PET-OMAD-S (machine-learned potential) run on Sn2Se3S, atomically thin sheet (remark: doubtful: the cell and its end members may not have kept one structure) finished: mixing enthalpy ΔH_mix with respect to SnS2 and SnSe2 in the same 2D structure = 4.749 meV atom⁻¹
PBEsol run on SnSeS, atomically thin sheet (remark: doubtful: the cell and its end members may not have kept one structure) finished: mixing enthalpy ΔH_mix with respect to SnS2 and SnSe2 in the same 2D structure = 5.736 meV atom⁻¹
PBEsol run on Sn4Se3S5, sheet (remark: doubtful: the cell and its end members may not have kept one structure) finished: mixing enthalpy ΔH_mix with respect to SnS2 and SnSe2 in the same 2D structure = 5.377 meV atom⁻¹